DFT results

| Formula | Symmetry | Case | Method | Remark | E_vac − E_CBM [eV] |
|---|---|---|---|---|---|
| Cd2OSe | Cmc2_1 | (100) surface plane, 9.3 Å film | GGA-PBEsol | - | 4.80 |
| F6NiPd | R-3 | (10-10) surface plane, 7.1 Å film | HSE | - | 7.86 |
| S2SnSr | P2_1/m | (100) surface plane, 8.4 Å film | GGA-PBEsol | - | 3.17 |
| BeZnGe2As4 | I-4 | (100) surface, 8.3 Å film | SOGGA | - | 4.49 |
| Mo5S3Se7 | Cm | freestanding sheet, 2 layers | r2SCAN+D3(BJ) | doubtful | 4.20 |
| GeO4Zr | I4_1/amd | (110) surface plane, 4.7 Å film | GGA-PBEsol | - | 4.45 |
| CaRb2Se4Zn2 | C2/m | (010) surface plane, 6.2 Å film | LDA | - | 3.25 |
| Pt3S5Se5Ti2 | Cm | freestanding sheet, 1 layer | r²SCAN | doubtful | 5.16 |
| Bi2Se2Te | - | S_Se center (3-fold site) in a sheet, 12.5% S | GGA-PBEsol | doubtful | 4.52 |
| H2O6P2Zr | - | F_O center in a sheet, 1 in 18 | GGA-PBEsol | doubtful | 1.68 |
| AuGaS2 | Cc | (010) surface plane, 16.8 Å film | GGA-PBEsol | - | 4.34 |
| AgRbS3 | C2/c | (001) surface plane, 7.0 Å film | HISS | - | 2.03 |